SnBi$_3$AsS$_7$ in Cm | LDA (remark: doubtful: it includes the strain energy of another functional's geometry) | energy of mixing from SnBi4S7 and SnAs4S7 in the Cm structure 2.508 meV/atom